Calculated properties

When CdAg2GeSeTe3 (P1) is calculated with PET-OMat-S (machine-learned potential) (remark: doubtful: a label or description may not fit the structure that was computed), the total energy with respect to the Cm configuration with 50% unlike-atom pairs is 0.069 meV/atom.

When In4TeSeS2 (P1) (ordered, space group Cm, 60% unlike pairs) is calculated with RPA@r²SCAN, the total energy with respect to the Cm configuration with 50% unlike-atom pairs is -3.668 meV/atom.

We ran rev-vdW-DF2 on Sn4SeS3 (P-1) and found that its total energy with respect to the Cm configuration with 50% unlike-atom pairs is -1.989 meV/atom.

When Li3AsSSe3 (Amm2) (ordered, space group Cm, 42% unlike pairs) is calculated with PBEsol, the total energy with respect to the Cm configuration with 50% unlike-atom pairs is 143.1 meV/atom.

We ran r2SCAN on PbLi2GeS3Se (Cmc21) (ordered, space group Cm, 39% unlike pairs) and found that its total energy with respect to the Cm configuration with 50% unlike-atom pairs is 1.287 meV/atom.